Computed values

At the r²SCAN level, an O atom (bonded to 2 In and 1 Zn; 1.73 Å from the defect) at interstitial H (charge -1; as a hydroxyl; nearest metals Zn at 2.6 Å, In at 2.6 Å, In at 2.7 Å, Ga at 3.0 Å and In at 3.4 Å) in a-InGaZnO4 cooled at a rate of 270 × 10¹² K/s (remark: such values missed their lab check; a learned potential made the glass; metals trap two of the electrons, and in HSE06 such forms are almost never as stable as charge +1) shows a ¹⁷O quadrupole coupling C_Q (eQV_zz/h) of 3.11 MHz and a ηQ of 0.61.